[PET-OMat-S (machine-learned potential)] intermetallic HfZr2Cu (#123), +1.6% biaxial strain in the (001) plane, other dimensions held: elastic strain energy = 7.363 meV per atom, mean in-plane stress σ∥ (positive = tensile) = 3.578 GPa
[PET-OMat-S+D3(BJ) (machine-learned potential)] intermetallic MgTiRhIn (#216): longitudinal wave speed cL in a polycrystal = 5.041 km/s, transverse wave speed cT in a polycrystalline solid = 2.429 km/s, ΘD (elastic) = 321.1 K
[hybrid DFT (HSE06)] α-ThSi2-type lanthanum disilicide (#141): softest optical mode frequency at q = 0 (negative if unstable) = 107.3 cm⁻¹
[hybrid DFT (HSE06)] TlSe-type In0.5Ga0.5Te, -1% biaxial strain in the (110) plane: cell volume per atom = 30.3 Å³/atom
[WC] yttrium scandium sodium oxide Y2ScNa3O6 (#12), on the lattice of Y2ScCu3O6: theoretical band-gap energy = 2.15 eV
[DFT (r2SCAN)] intermetallic MgLaZn (#189): theoretical band-gap energy = 0.00 eV
[DFT (r2SCAN)] indium scandium aluminum nitride InScAl3N5 (#160), +2.4% uniaxial strain along [0001]: ε(0) = 10.3
[PET-MAD-S 1.6 (machine-learned potential)] indium tin telluride In2SnTe5 (#1): cell volume per atom = 40.1 Å³/atom
[DFT (PBEsol)] Hf2TiGeC4 (#156): softest optical mode frequency at q = 0 (negative if unstable) = 55.36 cm⁻¹
[DFT-LDA] NiSc2SiO6 (#148): magnetic moment = 0.20 μB/atom
[SevenNet-l3i5 (machine-learned potential)] SnPbBe2SeTe3 (#6): formation energy from the elements = -0.30 eV/atom
[DFT (r2SCAN)] lithium strontium selenide Li2SrSe2 (#164): unit-cell parameter a = 4.328 Å, lattice parameter c = 7.154 Å, crystal density = 3.712 g/cm3, mean NN distance = 2.677 Å
[rev-vdW-DF2] C49 hafnium disilicide (#63), +1.5% biaxial strain in the (010) plane, other dimensions held: DOS near EF (about ±0.2 eV) = 0.273 states/eV per atom
[PBEsol+D3(BJ)] MgBeZnSe3 (P3m1), +2.4% shear strain between [1-100] and [0001]: theoretical band-gap energy = 1.97 eV
[r²SCAN+D3(BJ)] Al4PAsSb2 (#25): theoretical direct gap Eg,dir = 1.321 eV
[SevenNet-l3i5 (machine-learned potential)] Cs6OTe2 (Fm-3m): formation energy from the elements = -1.03 eV/atom
[TPSS] cesium aluminum telluride CsAlTe2 (#140): theoretical direct gap Eg,dir = 2.328 eV
[hybrid DFT (HSE06)] YAsS2 (Cm): theoretical direct gap Eg,dir = 1.762 eV
[PET-OMAD-S (machine-learned potential)] strontium lanthanum palladium arsenide SrLaPd4As4 (#65): polycrystalline shear modulus in the Voigt-Reuss-Hill approximation = 36.64 GPa, isotropic Young's modulus in the Voigt–Reuss–Hill (VRH) scheme = 97.66 GPa, largest normal-mode wavenumber at the simulation cell's Brillouin-zone center = 236.2 cm⁻¹, mixing energy relative to SrPd2As2 and LaPd2As2 in the I4/mmm structure = 1.781 meV per atom, νH = 0.333, longitudinal wave speed cL in a polycrystal = 4.216 km/s
[PET-OMAD-S (machine-learned potential)] ordered Si0.5Ge0.375Sn0.125 (#8), -3% biaxial strain in the (001) plane, other dimensions held: elastic strain energy = 19.96 meV per atom, mean in-plane stress σ∥ (positive = tensile) = -4.798 GPa
[DFT (PBEsol)] Ga4Al2BSb7 (#160): c33 = 117.6 GPa, c44 = 28.80 GPa, νH = 0.261, calculated Vickers hardness (empirical relation) = 4.813 GPa, longitudinal wave speed cL in a polycrystal = 4.346 km/s, transverse wave speed cT in a polycrystalline solid = 2.471 km/s
[DFT-LDA] CaYPt2 (P4/mmm): theoretical band-gap energy = 0.00 eV
[DFT (PBEsol)] intermetallic BaCaAg2Sn2 (#44), -0.75% biaxial strain in the (100) plane: cell volume per atom = 26.1 Å³/atom
[hybrid DFT (HSE06)] In4S2Te3Se (#1), +2% biaxial strain in the (010) plane: d_max from Te to its first coordination shell = 2.856 Å, ε⊥ (normal to the (010) plane) = -1.425 %